| crystal | space group | case | theory | remark | result |
|---|---|---|---|---|---|
| monoclinic hafnium oxide | - | H<sub>i</sub>–S<sub>O</sub> center, charge 0, spin 1/2, on the O site with 3 Hf at a mean 2.08 Å, about C1 symmetry, nucleus: Hf with 6 O at 2.05 to 2.26 Å, 1 H at 2.36 Å and 1 S at 2.57 Å, 2.36 Å from the atom with the most spin | HSE06 | this charge is never the stable one | net spin on the atom (in its Voronoi cell) 0.000 electrons |
| silicon (Si) | - | Na<sub>i</sub>–Au<sub>Si</sub> center, charge +1, spin 1/2, about Cs symmetry, nucleus: Si with 4 Si at 2.35 to 2.44 Å and 1 Na at 2.79 Å, 4.55 Å from the atom with the most spin, mean of 2 alike | HSE06 | the ground state is unsure | net spin on the atom (in its Voronoi cell) 0.021 electrons; net s spin on the atom (in its PAW sphere) 0.001 electrons; net p spin on the atom (in its PAW sphere) 0.009 electrons; net d spin on the atom (in its PAW sphere) 0.001 electrons |
| 4H-silicon carbide | - | F<sub>i</sub>–Sc<sub>Si</sub> center, 4H polytype, charge +1, spin 1/2, on the quasi-cubic site of Si, about Cs symmetry, nucleus: Si with 4 C at 1.86 to 1.89 Å, 4.47 Å from the atom with the most spin, mean of 2 alike | HSE06 | - | net spin on the atom (in its Voronoi cell) 0.010 electrons; net p spin on the atom (in its PAW sphere) 0.006 electrons; net d spin on the atom (in its PAW sphere) 0.002 electrons |
| diamond-cubic Ge | Fd-3m | interstitial Co, at the measured lattice, charge +1, spin 1, about Td symmetry, nucleus: Co with 10 Ge at 2.52 to 2.85 Å, part of the defect and with the most spin | r2SCAN on HSE06 geometries | - | net spin on the atom (in its Voronoi cell) 1.786 electrons |
| hafnon (hafnium silicate) | - | P<sub>Si</sub>–Al<sub>Si</sub> center, charge +1, spin 1/2, about Cs symmetry, nucleus: P with 4 O at 1.54 Å, part of the defect, 5.23 Å from the atom with the most spin | HSE06 | - | net spin on the atom (in its Voronoi cell) 0.000 electrons |
| rutile tin dioxide | - | V<sub>Sn</sub>–Sb<sub>Sn</sub> center, charge -2, spin 1/2, about C1 symmetry, nucleus: Sn with 6 O at 2.06 to 2.07 Å, 3.56 Å from the atom with the most spin | HSE06 | not fully relaxed | net spin on the atom (in its Voronoi cell) -0.001 electrons; net s spin on the atom (in its PAW sphere) -0.001 electrons; net p spin on the atom (in its PAW sphere) -0.001 electrons |
| monoclinic ZrO2 | P21/c | Hf on Zr's site next to Nb on Zr's site, charge -1, spin 1, about C1 symmetry, nucleus: Nb with 7 O at 2.11 to 2.28 Å, part of the defect and with the most spin | PBEsol on HSE06 geometries | - | net spin on the atom (in its Voronoi cell) 1.246 electrons |
| quartz (silica) | P3<sub>2</sub>21, #154 | Hf<sub>Si</sub>–Hf<sub>Si</sub> center, charge +1, spin 1/2, about C1 symmetry, nucleus: Si with 4 O at 1.60 to 1.61 Å, 3.29 Å from the atom with the most spin | PBEsol on HSE06 geometries | - | net spin on the atom (in its Voronoi cell) 0.000 electrons |
| diamond (carbon) | - | O<sub>C</sub>–N<sub>C</sub> center, charge 0, spin 1/2, about Cs symmetry, nucleus: C with 4 C at 1.53 to 1.55 Å, 2.33 Å from the atom with the most spin, mean of 2 alike | r2SCAN on HSE06 geometries | - | net spin on the atom (in its Voronoi cell) 0.040 electrons |
| C-type yttrium oxide | - | Zr<sub>Y</sub>–F<sub>O</sub> center, charge -1, spin 1/2, on the Y site with 6 O at a mean 2.28 Å, about C1 symmetry, nucleus: F with 3 Y at 2.27 to 2.38 Å, part of the defect, 2.31 Å from the atom with the most spin | HSE06 | - | net spin on the atom (in its Voronoi cell) 0.004 electrons; net p spin on the atom (in its PAW sphere) 0.001 electrons |
| aluminum nitride (AlN) | - | O<sub>N</sub>–Ge<sub>Al</sub> center, charge -1, spin 1/2, about C1 symmetry, nucleus: Al with 1 O at 1.84 Å and 3 N at 1.90 to 1.96 Å, 2.77 Å from the atom with the most spin | PBEsol on HSE06 geometries | this charge is never the stable one | net spin on the atom (in its Voronoi cell) 0.111 electrons |
| β-Si3N4 | P63/m | vanadium (V, which isn't a vacancy) on Si's site, charge -2, spin 3/2, about Cs symmetry, nucleus: Si with 4 N at 1.65 to 1.77 Å, 3.0 Å from the atom with the most spin, mean of 2 alike | r2SCAN on HSE06 geometries | - | net spin on the atom (in its Voronoi cell) 0.018 electrons |
| A-lanthanum oxide | - | V<sub>O</sub>–Si<sub>La</sub> center, charge 0, spin 1/2, on the O site with 4 La at a mean 2.39 Å, about Cs symmetry, nucleus: La with 6 O at 2.33 to 2.83 Å, 3.87 Å from the atom with the most spin | PBEsol on HSE06 geometries | this charge is never the stable one | net spin on the atom (in its Voronoi cell) 0.143 electrons |
| c-boron nitride | - | V<sub>B</sub>–C<sub>N</sub> center, charge 0, spin 1, about C3v symmetry, nucleus: B with 4 N at 1.53 to 1.58 Å, 1.53 Å from the atom with the most spin, mean of 6 alike | r2SCAN on HSE06 geometries | - | net spin on the atom (in its Voronoi cell) -0.005 electrons |